Formula  Space group  Case  Theory  Remark  Result
monoclinic WGeSi  C2/m  point defect Al_Si, 1 in 12  r²SCAN  -  density of states within about 0.4 eV of the Fermi level 0.164 states/eV per atom
monoclinic Ta₅NbC₆  P2/m  point defect P_C (site 3 of 4), 8.33% P  RPBE  -  density of states within about 0.4 eV of the Fermi level 0.310 states/eV per atom
α-tin  Fd3̄m  -  r²SCAN  -  density of states within about 0.4 eV of the Fermi level 0.059 states/eV per atom
tetragonal BaTi₂As₂O  P4/mmm  -  PBEsol  -  density of states within about 0.4 eV of the Fermi level 0.593 states/eV per atom
orthorhombic FePtPdNi  Pmmm  point defect Al_Pt, 25% Al  r²SCAN  -  density of states within about 0.4 eV of the Fermi level 0.679 states/eV per atom; spin polarisation near the Fermi level -59.34 %; net spin moment of the cell 18.13 μB; largest spin moment on one atom 3.317 μB
fcc palladium  -  point defect Zn_Pd, 1 in 27  r²SCAN  doubtful  density of states within about 0.4 eV of the Fermi level 1.351 states/eV per atom
Nb2W3  I4/mmm  neutral W vacancy (next to 4 Nb and 4 W), 25-atom cell  r²SCAN  -  density of states within about 0.4 eV of the Fermi level 0.647 states/eV per atom
hexagonal AuAg₄In₃  P6̄m2  point defect Cd_In (next to 12 In), 1 in 12  PBEsol  doubtful  density of states within about 0.4 eV of the Fermi level 0.307 states/eV per atom
anatase iridium dioxide  -  neutral point defect Nᵢ, 30-atom cell  r²SCAN  -  density of states within about 0.4 eV of the Fermi level 0.468 states/eV per atom
hexagonal WTaTe₄  P6̄m2  point defect Sc_W, 25% Sc  LAK  -  density of states within about 0.4 eV of the Fermi level 0.556 states/eV per atom
YPt2Si2  P4/nmm  -  PBEsol  doubtful: the average over energy may be far from the value at the Fermi level itself, and can even change the other way  density of states within about 0.4 eV of the Fermi level 0.454 states/eV per atom
fluorite-type Al2Cu  Fm-3m  -  SCAN  -  density of states within about 0.4 eV of the Fermi level 0.265 states/eV per atom